Formula & Symmetry & Case & Theory & Remark & Result \\
\hline
tetragonal SrZnSb2 & P4/nmm & - & r2SCAN, for the best-conducting or the mean polarisation & above a zero of ε1 at 1.73 eV that is too damped to count & energy of the first plasmon for the polarisation of highest conductivity or averaged over polarisations 13.32 eV \\
orthorhombic Ba3Nb16O23 & Cmmm & - & r2SCAN, for the best-conducting or the mean polarisation & above a zero of ε1 at 0.61 eV that is too damped to count & energy of the first plasmon for the polarisation of highest conductivity or averaged over polarisations 13.22 eV \\
cubic thallium antimonide & Fm-3m & wavelength: 633, thickness: 10 & r2SCAN, for the best-conducting or the mean polarisation & - & energy of the first plasmon for the polarisation of highest conductivity or averaged over polarisations 12.98 eV \\
rhombohedral KZn4SnAs2 & R-3m & wavelength: 633, thickness: 10 & PBEsol, for the best-conducting or the mean polarisation & - & energy of the first plasmon for the polarisation of highest conductivity or averaged over polarisations 12.60 eV; photon energy for an interband contribution of 1 to the imaginary permittivity (light polarized along the best-conducting direction or polarization-averaged) 0.40 eV \\
Au2Ga2Sn & I4/mmm & - & r2SCAN, for the best-conducting or the mean polarisation & - & energy of the first plasmon for the polarisation of highest conductivity or averaged over polarisations 12.28 eV \\
tetragonal LuPt2Al2 & I4/mmm & - & r2SCAN, for the best-conducting or the mean polarisation & - & energy of the first plasmon for the polarisation of highest conductivity or averaged over polarisations 16.79 eV \\
PdGaO2 & R-3m & wavelength: 633, thickness: 10 & r2SCAN+rVV10, for the best-conducting or the mean polarisation & - & energy of the first plasmon for the polarisation of highest conductivity or averaged over polarisations 3.07 eV; photon energy for an interband contribution of 1 to the imaginary permittivity (light polarized along the best-conducting direction or polarization-averaged) 0.59 eV \\
trigonal Hg2AuNbF6 & P-31m & - & r2SCAN, for the best-conducting or the mean polarisation & - & energy of the first plasmon for the polarisation of highest conductivity or averaged over polarisations 3.16 eV \\
tetragonal Li2InSn & P4/mmm & - & r2SCAN+rVV10, for the best-conducting or the mean polarisation & - & energy of the first plasmon for the polarisation of highest conductivity or averaged over polarisations 12.24 eV \\
tetragonal zirconium diantimonide & P4/nmm & wavelength: 633, thickness: 10 & PBEsol, for the best-conducting or the mean polarisation & - & energy of the first plasmon for the polarisation of highest conductivity or averaged over polarisations 16.25 eV \\
hexagonal K2Cu3S3 & P-62m & - & r2SCAN+rVV10, for the best-conducting or the mean polarisation & - & energy of the first plasmon for the polarisation of highest conductivity or averaged over polarisations 1.80 eV \\
KNi2In9 & P6/mmm & - & r2SCAN, for the best-conducting or the mean polarisation & - & energy of the first plasmon for the polarisation of highest conductivity or averaged over polarisations 11.57 eV \\